Simulation summary

crystal  symmetry  functional  incompressibility [GPa]  expt.
LaCoB  P4/nmm  r2SCAN+rVV10  68  -
Ga2Mg6Pt  P-62m  r2SCAN meta-GGA  57  -
Sc6SiTe5  C2/m  r2SCAN meta-GGA  60  -
GaIrLaO6  P-31c  r2SCAN meta-GGA  145  -
B2RhRu2Y  Cmmm  r2SCAN meta-GGA  232  -
Cu2MnO5  P-1  r2SCAN+U  80  -
Tl3CrSe4  I-43m  r2SCAN+rVV10  30  -
Au4Cu2Pd3  C2/m  r2SCAN meta-GGA  165  -
BiGeS5Sr2  Cmc2_1  r2SCAN+rVV10  48  -
Ca2Cu2Mg  C2/c  r2SCAN meta-GGA  42  -
delafossite CuLaO2  -  r2SCAN meta-GGA  108  bulk modulus 154 GPa (delafossite, rhombohedral, powder, high-pressure XRD)
Ca2F8Zn  P-1  r2SCAN meta-GGA  68  -